Simulation summary

crystal & symmetry & case & method & remark & result \\
\hline
B2 TiCo & Pm-3m & +2% biaxial strain in the (110) plane & PBEsol & - & near-Fermi-level density of states (DOS, window half-width ≈ 0.2 eV) 1.073 states/eV per atom; mean Fermi speed 3.136 10⁵ m/s; near-E$_{F}$ spin polarization 19.29 %; largest on-site spin moment 0.833 μ_B; E$_{strained}$ − E$_{unstrained}$ 8.548 meV atom⁻¹; mean biaxial stress (tension positive) 5.097 GPa \\
ordered CuS$_{0.5}$Te$_{0.5}$ & #122 & - & PBEsol & - & near-Fermi-level density of states (DOS, window half-width ≈ 0.2 eV) 0.652 states/eV per atom; G$_{VRH}$ 7.79 GPa; Hill Young's modulus E$_{H}$ 22.63 GPa; elastic constant C$_{11}$ 82.97 GPa; elastic constant C$_{12}$ 76.96 GPa; elastic constant C$_{13}$ 77.73 GPa \\
Ba$_{2}$CuO$_{2}$F$_{2}$ & #139 & applied [110]–[001] shear of +5.4% & WC & - & near-Fermi-level density of states (DOS, window half-width ≈ 0.2 eV) 0.109 states/eV per atom; E$_{strained}$ − E$_{unstrained}$ 3.801 meV atom⁻¹; shear stress σ$_{s}$ 1.434 GPa \\
ScZr3O & Pm-3m & - & HSE06 & - & near-Fermi-level density of states (DOS, window half-width ≈ 0.2 eV) 0.752 states/eV per atom \\
tetragonal IrCoLuGe2 & I-4m2, #119 & - & r2SCAN & - & near-Fermi-level density of states (DOS, window half-width ≈ 0.2 eV) 0.361 states/eV per atom; G$_{VRH}$ 77.01 GPa; Hill Young's modulus E$_{H}$ 198.9 GPa; elastic constant C$_{11}$ 241.2 GPa; elastic constant C$_{12}$ 118.5 GPa; elastic constant C$_{13}$ 110.2 GPa \\
tetragonal Cu4PtRuMg2 & I4/mmm, #139 & - & MS2 & - & near-Fermi-level density of states (DOS, window half-width ≈ 0.2 eV) 0.354 states/eV per atom; near-E$_{F}$ spin polarization -5.36 %; largest on-site spin moment 0.900 μ_B \\
intermetallic Sr$_{2}$PdIn$_{3}$ & #8 & - & LDA & - & near-Fermi-level density of states (DOS, window half-width ≈ 0.2 eV) 0.402 states/eV per atom \\
Co2Zn2Ge & P-3m1 & - & r²SCAN-L & doubtful: the average over energy may be far from the value at the Fermi level itself, and can even change the other way & near-Fermi-level density of states (DOS, window half-width ≈ 0.2 eV) 0.642 states/eV per atom \\
InB$_{3}$As$_{4}$ & #160 & under 10 GPa pressure & GFN1-xTB (tight binding) & - & near-Fermi-level density of states (DOS, window half-width ≈ 0.2 eV) 0.211 states/eV per atom \\
Ga$_{2}$AlNAs$_{2}$ & #156 & using the In$_{2}$AlNAs$_{2}$ cell parameters & SG4 & - & near-Fermi-level density of states (DOS, window half-width ≈ 0.2 eV) 0.127 states/eV per atom \\
intermetallic PtAl$_{4}$ & #166 & using the NiAl$_{4}$ cell parameters & r2SCAN & - & near-Fermi-level density of states (DOS, window half-width ≈ 0.2 eV) 0.334 states/eV per atom \\
tantalum nickel silicide (TaNiSi) & #216 & +1% biaxial strain parallel to (001) & TM & - & near-Fermi-level density of states (DOS, window half-width ≈ 0.2 eV) 0.710 states/eV per atom; mean Fermi speed 3.889 10⁵ m/s; E$_{strained}$ − E$_{unstrained}$ 2.532 meV atom⁻¹; mean biaxial stress (tension positive) 3.047 GPa \\
1T-silicon ditelluride & #164 & - & optB88-vdW & - & near-Fermi-level density of states (DOS, window half-width ≈ 0.2 eV) 0.482 states/eV per atom; mean Fermi speed 4.680 10⁵ m/s \\
TaSiBi & P4/nmm & - & PBEsol & doubtful & near-Fermi-level density of states (DOS, window half-width ≈ 0.2 eV) 0.284 states/eV per atom \\
intermetallic SrCuSn$_{3}$ & #107 & - & PBEsol & - & near-Fermi-level density of states (DOS, window half-width ≈ 0.2 eV) 0.303 states/eV per atom; G$_{VRH}$ 18.74 GPa; Hill Young's modulus E$_{H}$ 50.65 GPa; elastic constant C$_{11}$ 77.04 GPa; elastic constant C$_{12}$ 53.40 GPa; elastic constant C$_{13}$ 40.23 GPa \\
Cu2GeS2Se & Imm2 & +1% biaxial strain in the (001) plane & WC & - & near-Fermi-level density of states (DOS, window half-width ≈ 0.2 eV) 0.070 states/eV per atom \\
TaV$_{2}$ Laves phase & #227 & -0.8% biaxial strain parallel to (111) & PBEsol & - & near-Fermi-level density of states (DOS, window half-width ≈ 0.2 eV) 1.450 states/eV per atom; E$_{strained}$ − E$_{unstrained}$ 0.733 meV atom⁻¹; mean biaxial stress (tension positive) -1.418 GPa \\
silver metavanadate (AgVO$_{3}$) & #167 & - & vdW-DF2 & - & near-Fermi-level density of states (DOS, window half-width ≈ 0.2 eV) 0.378 states/eV per atom \\
intermetallic MgIrPtZn & #216 & - & N12-SX & - & near-Fermi-level density of states (DOS, window half-width ≈ 0.2 eV) 0.207 states/eV per atom; mean Fermi speed 12.17 10⁵ m/s \\
intermetallic LaY$_{4}$Cd & #123 & - & optB86b-vdW & - & near-Fermi-level density of states (DOS, window half-width ≈ 0.2 eV) 1.460 states/eV per atom \\
intermetallic CaCd$_{3}$Al & #107 & under 2 GPa pressure & TASK & - & near-Fermi-level density of states (DOS, window half-width ≈ 0.2 eV) 0.400 states/eV per atom \\
Mg2Y3Hf & P4/mmm & - & HSE06 & - & near-Fermi-level density of states (DOS, window half-width ≈ 0.2 eV) 0.587 states/eV per atom \\
intermetallic V$_{2}$Mo & #139 & - & OFR2 & - & near-Fermi-level density of states (DOS, window half-width ≈ 0.2 eV) 1.226 states/eV per atom; mean Fermi speed 3.854 10⁵ m/s \\
ordered ScSi$_{0.5}$Ge$_{0.5}$ & #38 & applied [010]–[001] shear of +1.12% & N12-SX & - & near-Fermi-level density of states (DOS, window half-width ≈ 0.2 eV) 0.367 states/eV per atom; mean Fermi speed 6.203 10⁵ m/s \\